DFT results

Within r²SCAN, monoclinic La$_2$YFe$_3$Si$_6$ (space group C2/m) is found to have an average distance from La to its 20 nearest neighbors of 3.458 angstrom and an average distance from Y to its 20 nearest neighbors of 3.451 angstrom.